Within harmonic free energies on optB88-vdW//rev-vdW-DF2, CO-covered Mo/Si-terminated tetragonal MoSi₂(110) (1.25 nm² of surface per periodic cell) (remark: not checked against measurements; rough, and ignores reactions) is found to have an equilibrium coverage at 200 °C and 10 Pa CO of 5.6 per nm², an equilibrium coverage at 300 °C and 10 Pa CO of 5.6 per nm² and an equilibrium coverage at 400 °C and 10 Pa CO of 5.6 per nm².